{"compound": "Si at an Nb site in a-Ni₆₀Nb₄₀", "system": "site-averaged", "method": "PBEsol on r2SCAN geometries", "remark": "not checked against measurements; a learned potential made the glass; only 1 site gave a value; sites were chosen for an easy hop of the host's atom", "barrier to hop into a neighbouring Nb vacancy [eV]": 0.23}